Computed values

Q: What does optB88-vdW give for trirutile-type MgBi2O6 (+2% uniaxial deformation along [001])?
A: The volume is 13.5 Å³/atom.

Task: estimate the LDA result for Sc2SeTe in R-3m.
Answer: volume 21.4 Å³/atom

Task: estimate the r2SCAN result for Pb4SSeTe2 in Pmm2.
Answer: hole mass (harmonic mean over directions) 0.124 m_e

Q: What does HSE06 give for ZrTiGe2Si2 in C2?
A: The calculated band gap is 0.00 eV.

Task: estimate the N12 result for Mg4CuAl in #97.
Answer: formation energy -0.02 eV/atom

Task: estimate the PBEsol result for Sr2In2O5 in #121 (remark: without LO-TO splitting).
Answer: highest zone-center phonon frequency 635 cm-1

Q: What does vdW-DF-cx give for IrCuMg4 in #123?
A: The volume is 20.5 Å³/atom.

Task: estimate the HSE06 result for La2CuSi in #47.
Answer: lowest optical phonon at the zone centre (negative if imaginary) 53.56 cm⁻¹

Q: What does r2SCAN+SOC give for PtAl7 in #225?
A: The volume is 15.3 Å³/atom.

Q: What does HSE06 give for Au3NbSe2Te2 in #35?
A: The formation energy is -0.40 eV/atom.

Q: What does PBEsol give for LaTeO3F in #2 (+0.5% uniaxial deformation along [100])?
A: The lowest optical phonon at the zone centre (negative if imaginary) is 35.38 cm⁻¹, the mean electronic relative permittivity is 3.323 and the long-wavelength refractive index (mean over directions) is 1.823.

Q: What does r2SCAN give for NiCu4 in #87 (-1.2% (001) biaxial strain)?
A: The volume is 11.1 Å³/atom.

Q: What does LDA give for HgSe in #36?
A: The highest zone-centre vibration of the computed cell is 202.5 cm⁻¹.

Q: What does PBEsol give for Ta4P4TeSe3 in #5 (remark: doubtful: it relaxed to a cell whose proportions differ from the given one's by over 8%)?
A: The density of states within about 0.4 eV of the Fermi level is 0.438 states/eV per atom, the shear modulus (Hill average) is 77.14 GPa, the Young's modulus (Hill average) is 194.4 GPa, the highest zone-centre vibration of the computed cell is 363.8 cm⁻¹, the energy of mixing from TaPSe and TaPTe in the Immm structure is 17.39 meV/atom and the Poisson's ratio (Hill average) is 0.260.

Q: What does HISS+SOC give for Ti2VMoN2 in #44 (-1% uniaxial deformation along [001])?
A: The calculated band gap is 0.00 eV.

Task: estimate the r2SCAN-L result for Ba2FeSbO6 in #225 (remark: not the ground state).
Answer: mean electron effective mass 0.59 m_e

Q: What does r2SCAN give for SrMg2SnSi in I4mm?
A: The elastic constant C44 is 30.86 GPa, the Poisson's ratio (Hill average) is 0.232, the longitudinal speed of sound in a polycrystal is 4.932 km/s, the transverse speed of sound in a polycrystal is 2.914 km/s and the elastic Debye temperature is 327.4 K.

Q: What does PET-OMat-S (machine-learned potential) give for Ir2CoCuAl4 in #21?
A: The lowest optical phonon at the zone centre (negative if imaginary) is 95.12 cm⁻¹.

Q: What does r2SCAN give for InGa6As5Sb2 in Imm2 (+1% biaxial strain in the (001) plane)?
A: The longest distance from As to its first shell of neighbours is 2.626 Å and the strain normal to the (001) plane is -0.904 %.

Q: What does PBEsol give for BaIn2TeSe3 in #5 (-1% (100) biaxial strain) (remark: without LO-TO splitting)?
A: The highest zone-center phonon frequency is 226 cm-1.

Q: What does PBEsol give for BeCd2SeTe2 in #156?
A: The density is 5.562 g/cm³, the mean distance to the nearest neighbour is 2.572 Å, the lattice constant a is 4.272 Å, the lattice constant c is 10.73 Å and the mean distance from the Be site to its 4 nearest neighbours is 2.493 Å.

Task: estimate the r2SCAN result for Li2AcGaSe3S in #8.
Answer: hole mass (harmonic mean over directions) 0.681 m_e

Q: What does rev-vdW-DF2 give for PtSeSO8 in Cm?
A: The volume is 13.9 Å³/atom.

Task: estimate the r2SCAN result for B3As2Sb in #44 (+3% uniaxial deformation along [010]).
Answer: calculated smallest direct gap 1.299 eV

Q: What does r2SCAN give for AuCuGa2Se4 in #82?
A: The volume is 23.1 Å³/atom.

Task: estimate the r2SCAN result for D022 TaAl3 (+1% (001) biaxial strain).
Answer: density of states within about 0.2 eV of the Fermi level 0.152 states/eV per atom, mean Fermi velocity 3.266 10⁵ m/s, energy relative to the unstrained cell 3.312 meV/atom and mean in-plane stress, positive in tension 3.321 GPa

Task: estimate the r2SCAN+D3(BJ)-ATM result for MoSi3C4 in #8.
Answer: formation energy 0.06 eV/atom

Task: estimate the WC result for AuNiSn in #129 (lattice fixed to that of CuNiSn).
Answer: calculated band gap 0.00 eV

Q: What does LDA give for BaCu2In in #166?
A: The formation energy is -0.11 eV/atom.

Q: What does r2SCAN give for BaAu2GaGe in #119 (-0.75% (110) biaxial strain)?
A: The calculated band gap is 0.00 eV.

Task: estimate the r2SCAN result for Ni5Si in #65.
Answer: volume 10.4 Å³/atom

Task: estimate the HSE06+D3 result for Hf2SnS6 in P-3m1.
Answer: volume 22.9 Å³/atom